Simulation summary

According to r2SCAN+rVV10, cesium bismuth oxide (Cs3BiO4) in Imm2, orthorhombic has an electron effective mass me* along the c direction of 0.51 mₑ, an electron effective mass along b of 0.65 mₑ and an electron effective mass me* along the a direction of 0.71 mₑ.
At the r2SCAN+rVV10 level, Pu3K4SbS8 in R-3m, rhombohedral shows an average volume of potassium atoms by Bader partitioning of 20.9 Å^3, an average volume of plutonium atoms by Bader partitioning of 20.8 Å^3, an average volume of antimony atoms by Bader partitioning of 20.9 Å^3 and an average volume of sulfur atoms by Bader partitioning of 32.2 Å^3.
At the r²SCAN level, scandium copper gold carbide (Sc4CuAuC2) in P-6m2, hexagonal shows an ε″ (interband, 0.5 eV) of 51, an ε″ (interband, 0.75 eV) of 28, an ε″ (interband, 1 eV) of 8.2, an ε″ (interband, 1.25 eV) of 8.4, an ε″ (interband, 1.5 eV) of 6.8 and an ε″ (interband, 2 eV) of 20.
At the r²SCAN level, Ti4CoNiP2 in Pm shows a second-order elastic constant C44 of 121 GPa, a second-order elastic constant C55 of 93.2 GPa, a second-order elastic constant C66 of 115 GPa, a second-order elastic constant C15 of -11.8 GPa, a second-order elastic constant C25 of 6.5 GPa and a second-order elastic constant C35 of -19.7 GPa.
At the HSE level, C2H9Ag2N2S3Sb in Pc, monoclinic shows a computed E_gap of 3.10 eV.
According to r²SCAN, yttrium tantalum niobium germanide (Y2TaNbGe2) in P-4m2, tetragonal has a net magnetic moment μ of 0.23 Bohr magnetons per atom.
According to r²SCAN, magnesium cobalt boride (MgCo2B6) in Immm, orthorhombic has a nearest-neighbour B–B distance of 1.70 Å, a Co–B nearest-neighbor distance of 2.00 Å and a Mg–B nearest-neighbor distance of 2.54 Å.
At the r²SCAN level, Fe6Pd5Au intermetallic in Immm, orthorhombic shows a worst-axis resistivity scaling figure of merit ρ0 × λ of 10.2 ×10⁻¹⁶ Ω m² and a current spin polarisation P of 49 %.
At the r²SCAN level, radium magnesium silicide (RaMgSi) in P4/nmm, tetragonal shows an ε″ (interband, 0.5 eV) of 6.0, an ε″ (interband, 0.75 eV) of 3.5, an ε″ (interband, 1 eV) of 3.4, an ε″ (interband, 1.25 eV) of 5.0, an ε″ (interband, 1.5 eV) of 8.7 and an ε″ (interband, 2 eV) of 21.
According to r2SCAN+rVV10, cesium thorium sulfide (CsThS3) in C2/m, monoclinic has a mh* along b of 1.8 mₑ and a hole effective mass at 26° from the normal to the ab plane of 9.7 mₑ.
At the r2SCAN shifted to the HSE06 gap level, SrCuCmS3 in Cmcm, orthorhombic shows a RI at 589 nm (along a) of 2.68, a refractive index along the b axis at 589 nm of 2.56 and a RI at 589 nm (along c) of 2.69.
At the r²SCAN level, palladium gallium antimonide (Pd3GaSb) in P21/m, monoclinic shows a bare plasma frequency ωpl of 4.62 eV, a root mean square (RMS) electron velocity on the Fermi surface of 6.82 ×10⁵ m/s, a figure of merit ρ0λ of 16.6 ×10⁻¹⁶ Ω m², a lowest plasma frequency ωp of 3.70 eV, a Drude plasma energy (maximum over directions) of 5.19 eV and a ρλ product along the best axis of 13.3 ×10⁻¹⁶ Ω m².